Crystal  Symmetry  System  Theory  Remark  Result
OH-terminated amorphous Ta2O5 (4.7 OH nm⁻²)  -  reaction [C2H5O]* + MoCl5 → Cl* + [C2H5O]MoCl4 at a full inhibitor layer of ethanol (bound by EtOH + OH* → C2H5O* + H2O; 4.7 per nm²), less one molecule per cell,, surface cell area 1.27 nm², p = 10 Pa  transition-state theory on r2SCAN+rVV10  not checked against measurements; from a constrained structure, not a true saddle; one patch of a glass that a learned potential made; the slab has a lower form; the top may be a constrained point on the way into the layer; with estimated vibrations  Arrhenius activation energy of the reaction from the adsorbed state (400 °C) 0.80 eV; log10 of the prefactor of the reaction from the adsorbed state in s⁻¹ (400 °C) 12.5; log10 of the rate constant of the reaction from the adsorbed state in s⁻¹ (400 °C) 6.5; log10 of the reaction probability per collision (400 °C) -2.7
SiH2(ads) on Mo(321)  -  -  optB88-vdW//rev-vdW-DF2  the same calculation in rev-vdW-DF2 missed its lab check; some starts fell apart, so it may be short-lived  formation energy (against SiH4(g) and H2(g)) -1.94 eV
reaction Ni(CH2CHCH2)(Cp)* → Ni(cyclo[CCHCHCHCH])(CH2CHCH2)* + H* on Al/Ni-terminated NiAl(110) precovered with 12.8 Al per nm²  -  slab cell with a surface area of 0.94 nm²  rev-vdW-DF2  -  C-H distance in the transition state (breaking bond) 1.53 Å; magnitude of the transition state's imaginary frequency (rigid slab) 1114 cm-1; net Bader charge on the adsorbate in the transition state -0.91 e; zero-point correction to the forward barrier -0.20 eV
Fe adatom on porous free-standing graphene lacking one six-atom ring, with 6 in-plane N atoms taking the place of the rim atoms  -  -  r2SCAN+rVV10  not checked against measurements; the atom falls into the opening, which then holds it; leaving the opening costs more  barrier to pass through the sheet from where it lands 0.00 eV
gas-phase ion-pair dissociation e⁻ + BBrI2 → BBrI⁺ + I⁻ + e⁻  -  -  ωB97M-V//ωB97X-D3(BJ)  not checked against measurements  thermochemical threshold energy at 0 K 7.29 eV
CaAu5 intermetallic  F-43m, cubic  r2SCAN-optimized geometry  r2SCAN + Boltzmann transport with a constant mean free path  this method missed its lab check  ordinary weak-field Hall coefficient at 295 K (negative if electron-like) -1.21 ×10⁻¹⁰ m³/C
alpha-quartz SiO2(0001) bearing 9.7 geminal silanol groups per square nanometer  -  N atom (in C8H26N4Sn; bonded to H, 2 C and Sn) of reacted Sn(NMe2)4 (turned into C8H26N4Sn (with H2 from the slab, on O)), coverage = 0.70/nm2  r2SCAN+rVV10  other products may be lower  bond length N-H 1.02 Å; bond length N-C 1.48 Å; bond length N-Sn 2.32 Å; height above the adsorbate-free surface's top heavy atom 1.8 Å
rhombohedral aluminium fluoride  -  N_i  HSE  -  distance from the N atom to its nearest neighbour, F (charge +1) 1.39 Å; distance from the N atom to its nearest neighbour, F (charge 0) 1.35 Å; distance from the N atom to its nearest neighbour, F (charge -1) 1.46 Å